Zr-Fe-Cu compound Zr3Fe2Cu [P4/mmm, no. 123], (110) facet, 8.8 Å film by LDA => mean density of states in a window of roughly ±0.2 eV centred on EF 0.868 states/eV per atom
YbCuAs2 [P4/nmm] by HSEsol => mean density of states in a window of roughly ±0.2 eV centred on EF 0.453 states/eV per atom
Ba-Ca-Zn-Ga compound BaCa2Zn2Ga2 [R-3m, no. 166] by r2SCAN+SOC => mean density of states in a window of roughly ±0.2 eV centred on EF 0.396 states/eV per atom
Ta-W-Mo compound TaW2Mo2 [R-3m, no. 166] by vdW-DF-cx => mean density of states in a window of roughly ±0.2 eV centred on EF 0.431 states/eV per atom
barium magnesium gold silicide (Ba2MgAu6Si) [R-3m, no. 166] by LDA (remark: doubtful) => mean density of states in a window of roughly ±0.2 eV centred on EF 0.360 states/eV per atom
TiV5 [C2/m], (110) surface, 7.3 Å film by HSEsol => mean density of states in a window of roughly ±0.2 eV centred on EF 0.696 states/eV per atom
HfZrCTe (11-20) [P-3m1, no. 164], 5.2 Å film by r2SCAN => mean density of states in a window of roughly ±0.2 eV centred on EF 0.579 states/eV per atom
Mn-Pd-Ga compound MnPdGa2 [P4/mmm, no. 123] by HSE12s => mean density of states in a window of roughly ±0.2 eV centred on EF 0.261 states/eV per atom, spin polarization around the Fermi energy 7.66 %, largest local spin magnetic moment μ_spin 3.816 Bohr magnetons
Ni-Au-Sn compound NiAu4Sn10 [R-3m, no. 166], (0001) facet, 19.9 Å film by PBEsol => mean density of states in a window of roughly ±0.2 eV centred on EF 0.463 states/eV per atom
scandium iridium silicide (Sc4Ir2Si), (0001) surface slab, about 15 Å thick (on the ordered crystal's own axes) by HSE06 => mean density of states in a window of roughly ±0.2 eV centred on EF 0.442 states/eV per atom
Ti-Mo compound TiMo3 [Cmmm, no. 65], (010) facet, 11.2 Å film by r2SCAN => mean density of states in a window of roughly ±0.2 eV centred on EF 0.996 states/eV per atom
Ca-La-Zn-In compound CaLaZnIn, (110) surface slab, about 8 Å thick by GAM => mean density of states in a window of roughly ±0.2 eV centred on EF 0.729 states/eV per atom
Ti-Mo-Co compound Ti3MoCo2 [P4/mmm, no. 123], (101) facet, 5.7 Å film by HISS => mean density of states in a window of roughly ±0.2 eV centred on EF 0.493 states/eV per atom
YPt2Ge [P63/mmc], (10-10) surface, 15.0 Å film by HSE06 (remark: doubtful) => mean density of states in a window of roughly ±0.2 eV centred on EF 0.269 states/eV per atom
V-Mo compound VMo11 [Immm, no. 71], (001) facet, 19.8 Å film by r2SCAN => mean density of states in a window of roughly ±0.2 eV centred on EF 0.648 states/eV per atom
calcium palladium germanide (Ca2Pd2Ge) [C2/c, no. 15], (100) facet, 9.4 Å film by rev-vdW-DF2 => mean density of states in a window of roughly ±0.2 eV centred on EF 0.482 states/eV per atom